We ran optB88-vdW//r2SCAN+rVV10 on the reaction O-H* + ZrCp(NMe2)3 → O-Zr(C5H5)(NMe2)2* + HNMe2 (ZrCp(NMe2)3 = (cyclopentadienyl)tris(dimethylamido)zirconium) at a full inhibitor layer of (dimethylamino)trimethylsilane (bound by SiMe3(NMe2) + H* → SiC3H9* + C2H7N; 2.5 per nm²) on OH-terminated amorphous HfO$_2$ (6.7 OH nm⁻²) (A = 1.19 nm² per cell) (remark: not checked against measurements; a surface atom is drawn up, over an unknown barrier; one patch of a glass that a learned potential made; other bonds change too) and found that its reaction energy (from the separated reactants to the separated products) is -0.13 eV.
We ran transition-state theory on r2SCAN+rVV10 on the reaction Mo(CO)6 → Mo(CO)5* + CO* at a full inhibitor layer of hexanethiol (bound by HexSH → C6H13S* + ½ H2; 5.6 per nm²), less one molecule per cell, on bare (100) face of TiN (surface cell area 1.78 nm², p = 10 Pa) (remark: not checked against measurements; from a constrained structure, not a true saddle; with estimated vibrations) and found that its log10 of the prefactor of the reaction from the adsorbed state in s⁻¹ (250 °C) is 10.6 and its log10 of the rate constant of the reaction from the adsorbed state in s⁻¹ (250 °C) is -48.5.
When the reaction Ru(PhEt)(Et-chd) → Ru(PhEt)* + Et-chd (Ru(PhEt)(Et-chd) = (1-ethyl-1,4-cyclohexadiene)(ethylbenzene)ruthenium) at a full inhibitor layer of (dimethylamino)trimethylsilane (bound by SiMe3(NMe2) + H* → SiC3H9* + C2H7N; 2.8 per nm²) on OH-terminated amorphous SiO$_2$ (4.1 OH nm⁻²) (surface cell area 1.45 nm², p = 10 Pa) is calculated with transition-state theory on optB88-vdW//r2SCAN+rVV10 (remark: not checked against measurements; a higher saddle may lie on the way; crowded by its periodic images; from a constrained structure, not a true saddle; one patch of a glass that a learned potential made; the constraint may raise the top; the slab has a lower form; the true top may be higher; with estimated vibrations), the log10 of the rate constant of the reaction from the adsorbed state in s⁻¹ (250 °C) is -24.1.